DFT results

formula, space group, system, functional, remark, migration barrier for diffusion in three dimensions (without zero-point energy) [eV], migration barrier for diffusion in three dimensions (with zero-point energy) [eV]
Ti2AlN, P6_3/mmc, "carbon interstitial migration, in its equilibrium configuration C kicks out a host N atom and occupies its site", DFT-r2SCAN, "not checked against measurements; the lowest interstitial has a host atom off its site, which may take a high barrier to reach; in the undisturbed crystal it would dissolve less, bind to vacancies more strongly and perhaps move faster; reaching this path from the most stable site may cost more", 4.70, 4.67
gold, Fm-3m, boron interstitial migration, DFT-r2SCAN, this method missed its lab check on diffusivities, 0.63, 0.61